PBEsol + dilute-defect thermodynamics predicts that interstitial Ru in RuAl (Pm-3m) (remark: not checked against measurements; a host atom left its site as it relaxed; may not be converged with the cell's size) has a low-temperature effective formation energy at exact stoichiometry of 5.77 eV.

ωB97M-V with measured sublimation enthalpies predicts that the reaction MoBr4(g) + 4/3 SiH3CH3(g) → Mo(s) + 4/3 SiBr3CH3(g) + 2 H2(g) (remark: this method missed its lab check) has a heat of reaction at 298 K (ΔH) of -3.64 eV.

r2SCAN+rVV10 predicts that polar orthorhombic (Pca21) Hf0.5Zr0.5O2 with Be on 3.12% of the cation sites and compensating vacancies on 1.56% of the O sites (stress-free, one quasi-random Zr16Hf15BeO63 cell) has an effective coordination number of oxygen of 3.2 and an average bond length lav of O of 2.105 angstrom.

r2SCAN-D4//ωB97X-D3(BJ) gives the gas-phase dissociative ionization e⁻ + CuCp(CNMe) → Cu(CNMe)⁺ + Cp + 2 e⁻ (CNMe: methyl isocyanide) (remark: not checked against measurements) a thermochemical reaction threshold ΔE(0 K) of 9.61 eV.

r2SCAN on HSE06 geometries gives the C-vacancy pair (C(N)–V(N)) in sinoite (Si2N2O) (charge -1, spin 1/2, about C1 symmetry, nucleus: Si with 1 O at 1.64 Å and 2 N at 1.72 to 1.75 Å, with the most spin) (remark: the isotropic part lacks core polarization) a ²⁹Si a_iso of -825 MHz and a silicon-29 dipolar hyperfine coupling constant (A∥ − A_iso)/2 of -46.5 MHz.

r2SCAN ΔSCF gives the C-vacancy pair (C(Si)–V(O)) in α-quartz SiO2 (charge -2, atom: O with 1 C at 1.45 Å and 1 Si at 1.61 Å, 1.3 Å from the defect) (remark: such values missed their lab check) an O 1s core-level shift relative to the perfect crystal of -2.52 eV, an initial-state O 1s binding-energy shift with respect to the pristine crystal of -1.95 eV and a final-state relaxation contribution to the O 1s BE shift from the perfect-lattice value of -0.57 eV.

rev-vdW-DF2 gives atomic O adsorbed on Al-terminated θ-CuAl2(001) precovered with 13.7 O per nm² (1.46 nm² cell) (remark: this method missed its lab check on clean surfaces; the surface itself rearranges; the layer rearranges into a higher form than its reference, and a lower one may exist; the layer has a lower arrangement that the search missed; may include a further rebuilding of the surface) a ΔE_form (ref. H2O(g) and H2(g)) of -1.76 eV and a change in adsorbate binding energy from the clean surface (positive = weakened, negative = strengthened) of 0.35 eV.

rev-vdW-DF2 predicts that a vertical heterostructure of bottom MoSe2 (AbA), middle WSe2 (CaC) and top WSe2 (AbA) monolayers (registry given bottom first, anions in caps, strained to a shared lattice constant a) (remark: not checked against measurements) has a perpendicular separation of neighbouring atomic planes across the gap between layers 1 and 2 from the bottom of 3.165 angstrom and a perpendicular separation of neighbouring atomic planes across the gap between layers 2 and 3 from the bottom of 3.185 angstrom.

DFT (LDA) gives Y/F co-substituted rutile TiO2 (1 Ti-site Y and 1 O-site F per 16 f.u.) (lowest-energy configuration found, relaxed at zero stress, space group Cm, ideal rutile axes a ≤ b, single domain, clamped, 0 K) (remark: the same calculation in r2SCAN+rVV10 missed its lab check; the rutile cell can't hold a distortion that may lower it; functionals disagree on how polar it is; the cell is polar, so this may be a frozen ferroelectric's response; undoped rutile TiO2 comes out much too soft) a dielectric constant along b between fields of ±1 MV/cm of 192, an induced polarisation along the b axis at 1 MV/cm, in the stiffer sense of 15.82 μC/cm², a volumetric capacitive energy density at 1 MV cm⁻¹ along b, for the field sign giving the smaller induced polarization of 6.64 J/cm³, a change in polarization on applying 1 MV/cm along the softer of the ±b directions of 18.07 μC/cm² and a stored energy density U under an electric field of 1 MV/cm in the more polarizable sense along b of 7.37 J/cm³.

r2SCAN+rVV10 predicts that the reaction N-SiH(NMe2)2* + H → N-SiH(NMe2)* + HNMe2 (ligand's removal by a hydrogen atom; following N-H* + SiH(NMe2)3 → N-SiH(NMe2)2* + HNMe2; the grafted Si is bonded to one NH of the surface) on β-Si3N4(0001) terminated with 6.0 NH2 and 6.0 NH groups per nm² (A = 1.50 nm² per surface cell) (remark: the saddle covers only part of the step) has a ZPE(TS) − ZPE(adsorbed state) of 0.03 eV and a difference in zero-point energy between the transition state and the separated reactants of 0.12 eV.

DFT (PBEsol) gives La2Zn3Ge6 (Cmcm) (relaxed using the r2SCAN functional, c the shortest axis and b the longest) a ballistic conductance per unit area across the (001) plane of 0.263 ×10¹⁵ S/m², a ballistic conductance per unit area across the (100) plane of 0.259 ×10¹⁵ S/m², a ballistic conductance per unit area across the (010) plane of 0.123 ×10¹⁵ S/m², a ballistic conductance per unit area across the (110) plane of 0.255 ×10¹⁵ S/m², a ballistic conductance per unit area across the (101) plane of 0.283 ×10¹⁵ S/m² and a ballistic conductance per unit area across the (011) plane of 0.258 ×10¹⁵ S/m².

r2SCAN+rVV10 gives the reaction SiHCl3(g) → SiCl3* + H* (dissociative adsorption) at the two atoms of one dimer (bare Ge and bare Ge) on unpassivated, adsorbate-free Si(001) surface, 2×1 (A = 2.36 nm² per surface cell) a bond distance of the new Si-Ge bond in the product state of 2.35 angstrom and a bond distance of the new H-Ge bond in the product state of 1.54 angstrom.